DFT results

mTASK run on InAs (space group P42/mnm), (001) surface, 8.6 Å film finished: electron affinity = 3.56 eV [expt.: InAs (F-43m): electron affinity 4.9 eV (300 K)]
PBEsol+DMFT run on FeCo3Al2 (space group P4/mmm), Ir_Co (8-fold site), 1 out of 12 finished: largest lasting moment of a d shell in the paramagnet = 2.530 μB, largest instantaneous moment of a d shell = 2.752 μB
PBEsol run on 4H-Ag, (10-11) surface, 6.6 Å thick film finished: surface energy = 1.10 J/m2 [expt.: Ag (Fm-3m): mean surface energy 1.14 J/m²]
r2SCAN+SOC run on La5Si2Sb (space group Fmmm), neutral V_La (site 1 of 3), 32-atom supercell, elemental reference states (remark: doubtful: it includes the strain energy of another functional's geometry) finished: formation energy = 0.51 eV
rVV10 run on HfSe3 (space group P2_1/m), Si_Se (site 1 of 3), dopant: Si, 4.17% finished: density of states within about 0.4 eV of the Fermi level = 0.154 states/eV per atom
r2SCAN+SOC run on Pt4Pd4Bi (space group I4/mmm), (100) surface, 16.9 Å thick film finished: computed band gap = 0.00 eV
r²SCAN run on Ca5Se4Te (space group I4/m) (remark: doubtful) finished: electron effective mass = 0.39 m_e
DD-RSH-CAM run on InAsS3 (space group Pnma), Bi_As, 1 out of 8 finished: computed widest gap near the Fermi level = 1.722 eV, computed gap between filled and empty levels = 1.722 eV
r2SCAN+SOC run on BaLaSi2 (space group P2_1/m), Sr_Ba, 1 out of 8 finished: density of states within about 0.4 eV of the Fermi level = 0.643 states/eV per atom
HSE06 run on V5Si (space group Cmmm), (100) surface, 8.1 Å thick film finished: computed band gap = 0.00 eV
PBEsol run on FeRh2Ge (space group I4/mmm) (remark: without LO-TO splitting) finished: highest zone-center phonon = 227 cm-1
r²SCAN run on CaLa2Cu2O6 (space group I4/mmm) finished: formation energy = -2.54 eV/atom